{"formula": "Al4Te2SeS", "sg": "P3m1", "xc": "MACE-MPA-0+D3(BJ) (machine-learned potential)", "remark": "without LO-TO splitting", "maximum zone-center phonon frequency (no LO-TO splitting) [cm^-1]": 400}